DFT results

At the DFT-HSE06 level, Sr3Ga2As4 in C2/c, no. 15 shows a computed band-gap energy of 1.36 eV. According to optPBE-vdW, Hg substituting for In in In in I4/mmm (1 in 32) has a DOS near E_F (about ±0.4 eV) of 0.472 states/eV per atom.